## Cu3TaAs2I2 (Cmm2), +1.5% biaxial strain in the (010) plane, other dimensions held
PBE results
CBM effective mass: 1.32 m_0

## orthorhombic LuZrNO2 (Pmma, orthorhombic)
PBEsol results
CBM effective mass: 0.29 m_0

## monoclinic SnCO4 (C2/m, monoclinic)
r²SCAN results
CBM effective mass: 0.51 m_0

## TaNbS5 (Pmm2)
PBEsol results
CBM effective mass: 0.75 m_0

## monoclinic LaYTa2S8 (Cm, monoclinic)
r²SCAN+rVV10 results
CBM effective mass: 0.37 m_0

## tetragonal Bi2ScAlO6 (P4/mmm, tetragonal), under 6 GPa
PBEsol results
CBM effective mass: 0.16 m_0

## tetragonal Ba2HfZrO6 (P4/mmm, tetragonal), same cell size and shape as Pb2HfZrO6
AM05 results
CBM effective mass: 0.47 m_0

## Ba2LaNbO6 (C2/m), -1% biaxial strain in the (001) plane
RPBE results
CBM effective mass: 0.78 m_0

## rhombohedral AgYS2 (R-3m, rhombohedral), same cell size and shape as KYS2
GLLB-SC results
CBM effective mass: 0.27 m_0

## monoclinic Sc3Ga2AlN6 (Cm, monoclinic), under 12 GPa
r²SCAN results
CBM effective mass: 0.71 m_0

## K2SeBr6 (Fm-3m), +2% uniaxial strain along [110], other dimensions held
PBEsol+D3(BJ) results
remark: doubtful
CBM effective mass: 0.26 m_0

## orthorhombic Ba2SrZr3O9 (Cmmm, orthorhombic)
r²SCAN results
CBM effective mass: 0.52 m_0

## orthorhombic BiInS2Te (Imm2, orthorhombic), under 4 GPa
PBE results
CBM effective mass: 0.33 m_0

## hexagonal InGa2N3 (P6_3mc, hexagonal)
PBE results
CBM effective mass: 0.07 m_0

## orthorhombic AgAuSe (Cmme, orthorhombic)
rev-vdW-DF2 results
CBM effective mass: 0.52 m_0

## hexagonal Sc3V3N8 (P-6, hexagonal)
PBE results
remark: doubtful
CBM effective mass: 1.97 m_0

## cubic MgSr2TeO6 (Fm-3m, cubic), same cell size and shape as MgBa2TeO6
PBE results
CBM effective mass: 0.32 m_0

## orthorhombic HfZr3O8 (Pmmm, orthorhombic), under 9 GPa
PBE results
CBM effective mass: 0.80 m_0

## monoclinic GeSiO4 (C2, monoclinic), (001) in-plane biaxial strain of +2.4%
LDA results
CBM effective mass: 1.06 m_0

## orthorhombic CdZn3Se3Te (Pmm2, orthorhombic)
PBE results
CBM effective mass: 0.07 m_0

## tetragonal RbInS2 (I-42d, tetragonal)
LDA results
CBM effective mass: 0.29 m_0

## trigonal Pt2S3Se (P3m1, trigonal), same cell size and shape as Sn2S3Se
PBE+D3(BJ) results
remark: doubtful: the gap is so narrow that the bands may be inverted
CBM effective mass: 0.58 m_0

## cubic Al3InP4 (P-43m, cubic), (001) in-plane biaxial strain of -0.5%
PBE+D3 results
CBM effective mass: 0.48 m_0

## monoclinic CdIn2Se2Te2 (C2, monoclinic), -3% axial strain in the [100] direction
PBEsol+D3(BJ) results
CBM effective mass: 0.07 m_0